First-principles data

LaRuIn₄ in Pmma was studied in DFT-r2SCAN, where its lattice constant a equals 8.515 Å, its lattice constant b equals 4.448 Å, its lattice constant c equals 7.469 Å, its density equals 8.210 g/cm³, its mean distance to the nearest neighbour equals 2.814 Å and its shortest distance between two atoms equals 2.612 Å.

The point defect Fe_{Al} in 2H delafossite cuprous aluminate (substitution level 1/8) was studied in DFT-r2SCAN, where its lattice constant a equals 2.870 Å, its lattice constant c equals 11.30 Å, its mean distance from the doped site to its 6 nearest neighbours equals 1.996 Å and its change in volume per atom equals 1.853 %.

Within DFT-PBEsol, Mn6Ga5 in P63/mmc is found to have a lattice constant a of 8.067 Å and a lattice constant c of 4.982 Å.

The point defect Mn_{Au} in NbAu₂ in P6/mmm (substitution level 1/18) was studied in DFT-r2SCAN, where its lattice constant a equals 4.654 Å, its lattice constant c equals 2.743 Å, its mean distance from the doped site to its 11 nearest neighbours equals 2.854 Å and its change in volume per atom equals -0.366 %.

Within DFT-HSE06, BeCdSe₂ in I4̄2d is found to have a lattice constant a of 5.723 Å, a lattice constant c of 10.81 Å, a density of 5.242 g/cm³, a mean distance to the nearest neighbour of 2.349 Å and a shortest distance between two atoms of 2.249 Å.

Within DFT-r2SCAN, the point defect Mg_{Al} in L21 NbRu₂Al (substitution level 1/8) is found to have a lattice constant a of 6.163 Å, a mean distance from the doped site to its 8 nearest neighbours of 2.696 Å and a change in volume per atom of 0.458 %.

Within DFT-r2SCAN, InGa7As3Sb5 in Pm is found to have a lattice constant a of 6.981 Å, a lattice constant b of 4.236 Å and a lattice constant c of 14.73 Å.

Ti₂Sn₃S₆Se₄ in P3m1 was studied in r²SCAN+D3(BJ), where its lattice constant a equals 3.629 Å and its lattice constant c equals 29.93 Å.

Within DFT-PBEsol, a film, in (100) orientation, of MgNi₂Si₂ (around 11 Å in thickness, indices relative to the ordered structure's axes) is found to have a lattice constant a of 3.818 Å, a lattice constant b of 9.457 Å, a mean distance to the nearest neighbour of 2.354 Å and a height between the outermost atoms of 9.937 Å.

Within DFT-r2SCAN, HfSnO₄ in I4̄m2 is found to have a lattice constant a of 3.959 Å and a lattice constant c of 10.58 Å.

ZrNb₃C₃ in R3m was studied in DFT-r2SCAN, where its lattice constant a equals 3.179 Å and its lattice constant c equals 31.22 Å.

The point defect Au_{Ga} in β-gallium selenide (substitution level 1/16) was studied in rVV10, where its lattice constant a equals 3.884 Å, its lattice constant c equals 15.84 Å, its mean distance from the doped site to its 4 nearest neighbours equals 2.553 Å and its change in volume per atom equals -0.060 %.

Hg3Se2Te in Pmm2 was studied in DFT-r2SCAN, where its lattice constant a equals 4.468 Å, its lattice constant b equals 13.41 Å and its lattice constant c equals 6.298 Å.

Within DFT-r2SCAN, the point defect Na_{Li} (6-fold site) in Li₂MgCoF₆ in R3 (substitution level 1/8) is found to have a lattice constant a of 5.096 Å, a lattice constant c of 13.76 Å, a mean distance from the doped site to its 6 nearest neighbours of 2.209 Å and a change in volume per atom of 2.383 %.

Se substituting for O in ZrSiO4 in I41/amd (1 in 32) was studied in DFT-HSE06, where its lattice constant a equals 6.694 Å, its lattice constant c equals 6.025 Å, its mean distance from the doped site to its nearest neighbour equals 2.098 Å and its change in volume per atom equals 3.321 %.

A (10-10) film of Ni2InGa2 (about 11 Å thick (on the ordered crystal's own axes)) was studied in DFT-PBEsol, where its lattice constant a equals 4.231 Å, its lattice constant b equals 4.827 Å, its mean distance to the nearest neighbour equals 2.389 Å and its height between the outermost atoms equals 9.616 Å.

The point defect Sr_{Cd} in sphalerite-type cadmium telluride (substitution level 1/16) was studied in DFT-PBEsol, where its lattice constant a equals 6.542 Å, its mean distance from the doped site to its 4 nearest neighbours equals 3.132 Å and its change in volume per atom equals 2.484 %.

Pd substituting for Pt (site 2 of 2) in Pt2Al in Pnma (12.5% Pd) was studied in DFT-r2SCAN, where its lattice constant a equals 5.410 Å, its lattice constant b equals 4.076 Å, its lattice constant c equals 7.920 Å, its mean distance from the doped site to its 13 nearest neighbours equals 2.795 Å and its change in volume per atom equals -0.261 %.

Within DFT-r2SCAN, the point defect Sb_{Ge} in TiIrGe in P6̄m2 (substitution level 1/12) is found to have a lattice constant a of 4.273 Å, a lattice constant c of 2.875 Å, a mean distance from the doped site to its 3 nearest neighbours of 2.582 Å and a change in volume per atom of 1.279 %.

Within DFT-r2SCAN, the point defect Se_{N} (site 2 of 5) in Hf₃ZrTiN₅ in R3m (substitution level 1/20) is found to have a lattice constant a of 3.212 Å, a lattice constant c of 39.28 Å, a mean distance from the doped site to its 6 nearest neighbours of 2.522 Å and a change in volume per atom of 3.479 %.

Ti substituting for Sn in A15 Mo3Sn in Pm-3n (1 in 8) was studied in DFT-r2SCAN, where its lattice constant a equals 5.086 Å, its mean distance from the doped site to its 12 nearest neighbours equals 2.803 Å and its change in volume per atom equals -0.420 %.

Within DFT-r2SCAN, CoPdNi₁₄ in Amm2 is found to have a lattice constant a of 8.129 Å, a lattice constant b of 4.983 Å and a lattice constant c of 8.606 Å.

Within DFT-r2SCAN, Pt4CuGa in C2/m is found to have a lattice constant a of 11.39 Å, a lattice constant b of 2.807 Å, a lattice constant c of 5.565 Å, a density of 17.59 g/cm³, a mean distance to the nearest neighbour of 2.625 Å and a β of the conventional cell of 104.2 °.

Pt substituting for Sb (site 1 of 2) in hexagonal GeSb4Te7 in P-3m1 (1 in 16) was studied in r²SCAN+rVV10, where its lattice constant a equals 4.252 Å, its lattice constant c equals 23.93 Å, its mean distance from the doped site to its 6 nearest neighbours equals 2.786 Å and its change in volume per atom equals -1.684 %.

Pt3S2Se2Te2 in C2/m was studied in DFT-PBEsol, where its lattice constant a equals 12.29 Å, its lattice constant b equals 3.767 Å, its lattice constant c equals 8.694 Å, its density equals 8.915 g/cm³, its mean distance to the nearest neighbour equals 2.466 Å and its β of the conventional cell equals 100.4 °.

RhPt₂Cu₈ in C2/m was studied in DFT-r2SCAN, where its lattice constant a equals 13.17 Å, its lattice constant b equals 3.747 Å, its lattice constant c equals 5.760 Å, its density equals 12.11 g/cm³, its mean distance to the nearest neighbour equals 2.536 Å and its β of the conventional cell equals 104.9 °.

Sn substituting for Sb (site 1 of 2) in Ca8BiSb5 in I-4 (1 in 10) was studied in DFT-r2SCAN, where its lattice constant a equals 9.544 Å, its lattice constant c equals 9.464 Å, its mean distance from the doped site to its 8 nearest neighbours equals 3.404 Å and its change in volume per atom equals 0.493 %.

Within DFT-PBEsol, the point defect Mn_{Ag} (site 2 of 2) in Ag₃PSe₄ in Pmn2₁ (substitution level 1/12) is found to have a lattice constant a of 7.838 Å, a lattice constant b of 7.164 Å, a lattice constant c of 6.604 Å, a mean distance from the doped site to its 6 nearest neighbours of 2.746 Å and a change in volume per atom of -0.443 %.

The point defect N_{O} (1-fold site) in BaH₅O₃Br in P4/nmm (substitution level 1/12) was studied in r²SCAN+D3(BJ), where its lattice constant a equals 4.570 Å, its lattice constant c equals 11.71 Å, its mean distance from the doped site to its nearest neighbour equals 1.020 Å and its change in volume per atom equals 0.975 %.

Within DFT-r2SCAN, the point defect Al_{Co} in epsilon-cobalt monosilicide (doped with 12.5% aluminum) is found to have a lattice constant a of 4.447 Å, a mean distance from the doped site to its 13 nearest neighbours of 2.557 Å and a change in volume per atom of 4.431 %.

The point defect Al_{Zn} (site 2 of 6) in MgZn₆O₇ in R3m (doped with 4.17% aluminum) was studied in DFT-r2SCAN, where its lattice constant a equals 3.222 Å, its lattice constant c equals 55.10 Å, its mean distance from the doped site to its 4 nearest neighbours equals 1.799 Å and its change in volume per atom equals -0.049 %.

Within r²SCAN+D3(BJ), V₂Te₉ in C2/c is found to have a lattice constant a of 11.30 Å, a lattice constant b of 13.54 Å and a lattice constant c of 8.908 Å.